Computed values

Ti2ZrSe4Te2 [C2/m] by DFT (LDA) (remark: doubtful: it includes the strain energy of another functional's geometry) -> energy of formation -1.05 eV per atom
ZnCd5S2Se4 [R3] by MACE-MPA-0 (machine-learned potential) -> energy of formation -0.65 eV per atom
AlIn3PAs2Sb [Amm2] by PET-OMat-S (machine-learned potential) -> energy of formation -0.03 eV per atom
PbSiCTe [R3m], ultrathin sheet, 1 monolayer by r2SCAN+rVV10 -> energy of formation 0.61 eV per atom